At the rev-vdW-DF2 level, OOH adsorbed on the Ru (0001) facet (remark: a bond is so stretched that an adsorbate may be little more than its pieces; some starts fell apart, so it may be short-lived) shows a net Bader charge on the adsorbate of -0.75 e, a work function change on adsorption (one adsorbate per 1.02 nm²) of 0.17 eV and a highest harmonic wavenumber of the adsorbate of 3612 cm-1.
At the r²SCAN+rVV10 level, SiH3(NEt2) adsorbed on amorphous HfO2 with 6.7 OH per nm² (not dissociated, surface concentration 0.84E14 cm-2) (remark: one small patch, and a learned potential made the glass) shows a net Bader charge on the adsorbate of 0.02 e and a vacuum level shift on adsorption of -0.35 eV.
According to r²SCAN+rVV10, pyridine adsorbed on bare α-Al2O3(0001) (not dissociated, surface concentration 0.73E14 cm-2) has a net Bader charge on the adsorbate of 0.03 e and a vacuum level shift on adsorption of -1.20 eV.
According to rev-vdW-DF2, AlHCp adsorbed on Al-terminated θ-CuAl2(001) has a net Bader charge on the adsorbate of -0.57 e, a work function change on adsorption (one adsorbate per 1.46 nm²) of -0.24 eV and a highest harmonic wavenumber of the adsorbate of 3152 cm-1.
At the r²SCAN+rVV10 level, tricarbonyl(2,3-dimethylbutadiene)ruthenium adsorbed on bare RuAl(110) (not dissociated, surface concentration 1.00E14 cm-2) (remark: at best metastable, as a reacted form is lower in r2SCAN+rVV10) shows a net Bader charge on the adsorbate of -2.24 e and a work function change on adsorption of -0.59 eV.
According to rev-vdW-DF2, cyclo-C(CH2CH3)(O)CHCHCHCH_ads at the Mo(110) surface has a net Bader charge on the adsorbate of -1.52 e, a work function change on adsorption (one adsorbate per 1.12 nm²) of -0.70 eV and a highest harmonic wavenumber of the adsorbate of 3060 cm-1.
According to r²SCAN+rVV10, Zr(NMe2)4 adsorbed on Si(110), with one H on each top Si atom (not dissociated, surface concentration 0.80E14 cm-2) has a net Bader charge on the adsorbate of 0.01 e and a vacuum level shift on adsorption of -0.13 eV.
According to r²SCAN+rVV10, CF2 adsorbed on fluorinated anatase TiO2(101), with 5.2 terminal F and 5.2 bridging F per nm² (not dissociated, surface concentration 0.86E14 cm-2) (remark: at best metastable, as a reacted form is lower in r2SCAN+rVV10) has a net Bader charge on the adsorbate of 0.15 e and a vacuum level shift on adsorption of -0.64 eV.
According to r²SCAN+rVV10, AlMeCl2 adsorbed on TiN(111), with a full layer of NH in the places of the next N (coverage 1.08 per nm², intact) (remark: an idealized termination) has a net Bader charge on the adsorbate of 0.02 e and a work function change on adsorption of 2.15 eV.
At the r²SCAN+rVV10 level, hexafluoroacetylacetone (enol) adsorbed on α-cristobalite SiO2(101) with 2.4 OSiMe3 and 2.4 OH per nm² (coverage 0.61 per nm², intact) (remark: distant slab atoms move, so it may depend on the cell's size; one of several forms of this termination; at best metastable, as a reacted form is lower in r2SCAN+rVV10) shows a net Bader charge on the adsorbate of -0.05 e and a vacuum level shift on adsorption of 0.02 eV.
At the rev-vdW-DF2 level, cyclo[CCH2CH2CHCHCH2CH2CH] adsorbed on Ir(111) precovered with 5.0 O per nm² (1.61 nm² cell) shows a net Bader charge on the adsorbate of -0.09 e, a work function change on adsorption of -0.91 eV and a highest harmonic wavenumber of the adsorbate of 3004 cm-1.
According to rev-vdW-DF2, Cp adsorbed on Ni(111) has a net Bader charge on the adsorbate of -0.29 e, a work function change on adsorption (one adsorbate per 0.85 nm²) of -1.01 eV and a highest harmonic wavenumber of the adsorbate of 3091 cm-1.